First-principles data

Calculations on Ag$_{2}$Mn$_{3}$(P$_{2}$O$_{7}$)$_{2}$ (P$\bar{1}$) with r2SCAN+U shifted to the HSE06 gap yield a n(0) of 1.75, an ε$_{∞}$ of 3.05, an index of refraction n for 589 nm light of 1.77, a birefringence in the long-wavelength limit of 0.027, a birefringence (λ = 589 nm) of 0.029 and an Abbe value of 52.
Calculations on C$_{12}$H$_{14}$O$_{4}$S$_{3}$ (P$\bar{1}$) with r2SCAN+rVV10 shifted to the HSE06 gap yield a n(0) of 1.82, an ε$_{∞}$ of 3.30, an index of refraction n for 589 nm light of 1.88, a birefringence in the long-wavelength limit of 0.351, a birefringence (λ = 589 nm) of 0.431 and an Abbe value of 15.
Calculations on Ca$_{6}$VN$_{5}$ (P6$_{3}$/mcm) with r2SCAN shifted to the HSE06 gap yield a n(0) of 2.41, an ε$_{∞}$ of 5.83, an index of refraction n for 589 nm light of 3.48, a birefringence in the long-wavelength limit of 0.330, a birefringence (λ = 589 nm) of 2.688 and an energy at which direct absorption first reaches 1 per micrometre of 2.06 eV.
Calculations on Hg2SiF8 (C2/m) with r2SCAN shifted to the HSE06 gap yield a n(0) of 1.59, an ε$_{∞}$ of 2.53, an index of refraction n for 589 nm light of 1.61, a birefringence in the long-wavelength limit of 0.089, a birefringence (λ = 589 nm) of 0.101 and an Abbe value of 41.
Calculations on C$_{14}$H$_{18}$N$_{4}$O$_{4}$S$_{2}$ (P$\bar{1}$) with r2SCAN+rVV10 shifted to the HSE06 gap yield a n(0) of 1.79, an ε$_{∞}$ of 3.22, an index of refraction n for 589 nm light of 1.89, a birefringence in the long-wavelength limit of 0.460, a birefringence (λ = 589 nm) of 0.638 and an energy at which direct absorption first reaches 1 per micrometre of 3.28 eV.
With r2SCAN+U shifted to the HSE06 gap, we obtain for Ba$_{2}$Ni$_{3}$F$_{10}$ (C2/m) a n(0) of 1.57, an ε$_{∞}$ of 2.47, an index of refraction n for 589 nm light of 1.58, a birefringence in the long-wavelength limit of 0.007, a birefringence (λ = 589 nm) of 0.007 and an Abbe value of 76.
With r2SCAN+U shifted to the HSE06 gap, we obtain for Sr$_{2}$Pb$_{2}$CuFeO$_{6}$ (Pnc2) a n(0) of 2.37, an ε$_{∞}$ of 5.64, an index of refraction n for 589 nm light of 2.56, a birefringence in the long-wavelength limit of 0.113, a birefringence (λ = 589 nm) of 0.157 and an energy at which direct absorption first reaches 1 per micrometre of 2.77 eV.
With r2SCAN+rVV10 shifted to the HSE06 gap, we obtain for C20H24N2O10 (P-1) a n(0) of 1.80, an ε$_{∞}$ of 3.25, an index of refraction n for 589 nm light of 1.88, a birefringence in the long-wavelength limit of 0.475, a birefringence (λ = 589 nm) of 0.605 and an Abbe value of 12.